Simulation summary

compound	space group	case	theory	remark	result
KV<sub>3</sub>O<sub>8</sub> (potassium trivanadate)	P2<sub>1</sub>/m, No. 11	-	PBE+U	-	maximum spin magnetic moment on a single atom 0.000 μB
TiRuIrAl	P4mm	+2% uniaxial strain along [110]	PET-OMat-S (machine-learned potential)	-	strain energy E<sub>s</sub> 5.302 meV/atom; stress along the uniaxial loading direction (positive for tension) 5.928 GPa
Sn<sub>2</sub>CGe	P3m1, No. 156	-	MACE-MPA-0 (machine-learned potential)	-	modulus of rigidity (Hill average) 23.89 GPa; Hill Young's modulus E<sub>H</sub> 63.89 GPa; second-order elastic constant C<sub>11</sub> 90.95 GPa; second-order elastic constant C<sub>12</sub> 45.67 GPa; second-order elastic constant C<sub>13</sub> 50.47 GPa; second-order elastic constant C<sub>33</sub> 120.0 GPa
ordered In<sub>0.5</sub>Ga<sub>0.5</sub>N	P-4m2, No. 115	-	DFT (r2SCAN)	-	cell volume per atom 13.4 Å^3/atom
W<sub>2</sub>CsC<sub>6</sub>	Fd-3m, No. 227	with the lattice vectors of CsW<sub>2</sub>O<sub>6</sub>	DFT-PBE	-	electronic density of states near the Fermi level (within about 0.4 eV) 0.461 states/eV per atom
GeSi7C8	P3m1	-	DFT-PBEsol	-	calculated band gap E<sub>g</sub> 1.76 eV
vanadium rhenium sulfide VReS4	-	two-dimensional structure, -2% in-plane biaxial strain	DFT (r2SCAN)	-	strain energy E<sub>s</sub> 13.10 meV/atom; average in-plane stress (tensile positive) -3.749 N/m
Sr<sub>3</sub>PBi	Pm-3m, No. 221	-	DFT-PBEsol	-	K<sub>0</sub> 33 GPa
TaWTiN3	P-62m	-	DFT-PBE	doubtful: it includes the strain energy of another functional's geometry	ΔE relative to the P-6 configuration 2.699 meV/atom
GaAgOTe	R3m, No. 160	under 2 GPa	DFT (LDA)	-	unit-cell edge length a 3.083 Å; unit-cell parameter c 24.97 Å; D<sub>calc</sub> 7.787 g/cc; mean NN distance 2.490 Å
SrHF	F-43m	-	DFT-PBEsol	doubtful	CBM effective mass 2.86 m_0
WNbSe<sub>4</sub>	-	sheet, in-plane strain: +1%, biaxial	GFN1-xTB (tight binding)	-	electronic density of states near the Fermi level (within about 0.2 eV) 0.712 states/eV per atom; strain energy E<sub>s</sub> 1.715 meV/atom; average in-plane stress (tensile positive) 0.803 N/m
PbSnSeTe	Pmn2<sub>1</sub>, No. 31	-	rev-vdW-DF2	-	unit-cell edge length a 4.435 Å; unit-cell edge length b 12.18 Å; unit-cell parameter c 4.607 Å; D<sub>calc</sub> 7.105 g/cc; mean NN distance 2.924 Å; shortest Sn nearest-neighbour distance 2.774 Å
Sb<sub>2</sub>CO<sub>5</sub>	Imm2, No. 44	-	DFT (LDA)	-	cell volume per atom 12.5 Å^3/atom
ordered Ga<sub>0.75</sub>Al<sub>0.25</sub>As	P-4m2, No. 115	+1% (001) biaxial strain	DFT-PBEsol	-	lowest q = 0 optical phonon frequency ν<sub>opt</sub> (minus sign if imaginary) 65.43 cm^-1
IrCo2NiAl4	P4/mmm	-	DFT-PBEsol	-	ΔH<sub>f</sub> -0.71 eV/atom
Hf5C2N3	R-3m	+2.4% biaxial strain in the (0001) plane	DFT-PBE	-	cell volume per atom 12.4 Å^3/atom
CdMg<sub>2</sub>Ge<sub>3</sub>O<sub>6</sub>	Cm, No. 8	-	revPBE	-	cell volume per atom 15.7 Å^3/atom
AuHO	Aem2, No. 39	-	PBE+D3(BJ)	-	calculated band gap E<sub>g</sub> 0.25 eV
LaYO3	P3m1	-	GW (G0W0 from PBE)	-	calculated E<sub>g</sub>^dir 6.124 eV
V<sub>2</sub>ZnCdO<sub>7</sub>	C2, No. 5	+2.25% (001) biaxial strain	PET-OMat-S (machine-learned potential)	-	strain energy E<sub>s</sub> 3.730 meV/atom; mean in-plane stress σ<sub>∥</sub> (positive = tensile) 1.897 GPa
SnNiAg<sub>2</sub>	Pmm2, No. 25	+1.5% (001) biaxial strain	DFT-PBEsol	-	first-shell Ni bond distance (max.) 3.004 Å; out-of-plane strain ε<sub>⊥</sub> for the (001) orientation -2.062 %
ordered W<sub>0.5</sub>Mo<sub>0.5</sub>O<sub>3</sub>	P4cc, No. 103	-	DFT-PBEsol	doubtful	hole conductivity effective mass (directional harmonic mean) 1.912 m_0
Ti<sub>3</sub>SrBa<sub>2</sub>O<sub>9</sub>	P4/mmm, No. 123	under uniaxial strain of -4.5% in the [100] direction	DFT-PBE	-	CBM effective mass 0.58 m_0